Task: estimate the HSE06 hybrid DFT result for the (001) face of orthorhombic TiPdP in No. 62 (d_slab = 7.3 Å).
Answer: calculated band gap 0.00 eV

Q: What does DFT (PBEsol) give for orthorhombic Ta3VPt8Ni4 in No. 23?
A: The formation energy is -0.57 eV per atom.

Task: estimate the PET-MAD-S 1.6 (machine-learned potential) result for the (10-10) face of trigonal Li2NbF6 in No. 162 (d_slab = 8.6 Å).
Answer: surface energy 0.39 J/m²

Q: What does r2SCAN meta-GGA give for a (110) film of ZrO2 (about 7 Å thick, with W for the outermost Zr)?
A: The calculated smallest direct gap is 0.858 eV.

Task: estimate the r2SCAN+SOC result for the (100) face of tetragonal MgHfBi in No. 129 (d_slab = 8.7 Å).
Answer: surface energy 1.08 J/m²

Task: estimate the r2SCAN meta-GGA result for orthorhombic V6Cr2Mo3In in No. 71.
Answer: calculated band gap 0.00 eV

Q: What does r2SCAN meta-GGA give for rhombohedral IrPd3As8 in No. 148?
A: The lattice constant a is 8.472 Å and the lattice constant c is 10.49 Å.

Q: What does HSEsol give for the (111) face of cubic Cs2BiF6 in No. 225 (d_slab = 21.5 Å)?
A: The work function is 5.91 eV.

Task: estimate the HSEsol result for a neutral Al interstitial in Y3IrNi2Al3 in P31m (27-atom cell).
Answer: density of states within about 0.4 eV of the Fermi level 0.469 states/eV per atom

Q: What does PET-OMat-S (machine-learned potential) give for tetragonal Zr8Rh in No. 139?
A: The formation energy is -0.12 eV per atom.

Task: estimate the optB88-vdW result for the point defect Hf_La in tetragonal LaZnAl2Si in No. 107 (substitution level 1/9) (remark: doubtful: it includes the strain energy of another functional's geometry).
Answer: substitution energy 2.67 eV

Task: estimate the HSE06 hybrid DFT result for the (001) face of orthorhombic ScAu3 in No. 59 (d_slab = 10.0 Å).
Answer: calculated band gap 0.00 eV

Q: What does r2SCAN+SOC give for the (100) face of orthorhombic PtSnTe in No. 29 (d_slab = 13.0 Å) (remark: doubtful: it includes the strain energy of another functional's geometry)?
A: The surface energy is 0.86 J/m².

Task: estimate the SCAN+rVV10 result for the point defect C_N in tetragonal Ca2BeN2 in No. 139 (substitution level 1/10).
Answer: substitution energy 4.15 eV

Q: What does optPBE-vdW give for the (010) face of monoclinic Na2TlAs in No. 11 (d_slab = 11.3 Å)?
A: The calculated band gap is 0.52 eV.

Task: estimate the HSE12 result for the (100) surface of Y5SiSe5 in C2/m (6.1 Å film) (remark: doubtful: it includes the strain energy of another functional's geometry).
Answer: surface energy 1.31 J/m²

Q: What does HSE06 hybrid DFT give for the (110) face of cubic TiNb2Sn in No. 216 (d_slab = 9.3 Å)?
A: The calculated band gap is 0.00 eV.

Q: What does r2SCAN+rVV10 give for the point defect Ti_Bi in triclinic BaCuBiTe3 in No. 2 (substitution level 1/6)?
A: The net spin moment of the cell is 1 μB and the largest spin moment on one atom is 1.003 μB.

Task: estimate the PBEsol+D3(BJ) result for a two-dimensional structure of rhombohedral Zn2In2S5 in No. 160 (2 ML).
Answer: cleavage energy 1.12 J/m²

Task: estimate the r2SCAN+SOC result for the point defect Hf_Zr in orthorhombic ZrPd3Ge2 in No. 26 (substitution level 1/4).
Answer: density of states within about 0.4 eV of the Fermi level 0.512 states/eV per atom

Task: estimate the DFT (PBEsol) result for the point defect V_U^{×} (site 1 of 2) in monoclinic SrCaU2O8 in No. 10 (24-atom cell, μ_i = μ_i(pure element)).
Answer: formation energy 19.57 eV

Task: estimate the LAK result for the point defect Ca_Mg in tetragonal SrMg2Rh2 in No. 139 (25% Ca doping).
Answer: density of states within about 0.4 eV of the Fermi level 0.524 states/eV per atom

Task: estimate the DFT-LDA result for the point defect P_Se (3-fold site) in monoclinic RbTlCdSe2 in No. 12 (substitution level 1/12).
Answer: net spin moment of the cell 0.998 μB and largest spin moment on one atom 0.487 μB

Task: estimate the DFT (PBEsol) result for the point defect V_S^{×} in tetragonal La2Nb2O5S2 in No. 139 (33-atom cell, μ_i = μ_i(pure element)).
Answer: formation energy 3.98 eV

Task: estimate the r2SCAN meta-GGA result for the (001) face of orthorhombic La2NiS in No. 63 (d_slab = 8.2 Å) (remark: doubtful: it includes the strain energy of another functional's geometry).
Answer: surface energy 1.05 J/m²

Task: estimate the EAM (force field) result for the (10-10) face of trigonal Fe2Co in No. 164 (d_slab = 3.4 Å).
Answer: surface energy 1.99 J/m²

Task: estimate the r2SCAN+SOC result for the (11-20) face of rhombohedral BaPt3 in No. 166 (d_slab = 6.8 Å).
Answer: density of states within about 0.2 eV of the Fermi level 0.791 states/eV per atom

Task: estimate the SOGGA result for the (110) surface of Sr4ZnIn in P4/mmm (11.2 Å film).
Answer: work function 2.72 eV

Task: estimate the r2SCAN meta-GGA result for the point defect Li_Cu (site 6 of 7) in trigonal Pt5Cu7 in No. 156 (14.3% Li doping).
Answer: lattice constant a 2.683 Å, lattice constant c 25.70 Å, mean distance from the doped site to its 12 nearest neighbours 2.665 Å and change in volume per atom 0.140 %

Task: estimate the r2SCAN meta-GGA result for a neutral Ta vacancy (next to 10 Co, 3 Ni and 3 Ta) in Ta2MoCo8Ni in P3m1 (36-atom cell, from the pure elements).
Answer: formation energy 2.88 eV

Q: What does r2SCAN meta-GGA give for the point defect Pt_Pd in tetragonal PdAuIn2 in No. 123 (substitution level 1/8)?
A: The substitution energy is 0.16 eV.

Task: estimate the DFT (PBEsol) result for the (001) face of tetragonal Y2CoAl4Ge2 in No. 139 (d_slab = 9.7 Å).
Answer: surface energy 1.10 J/m²